First-principles data

Crystal  Space group  Method  Calculated band gap [eV]
trigonal AuCuBrI  P3m1, No. 156  HSE  1.27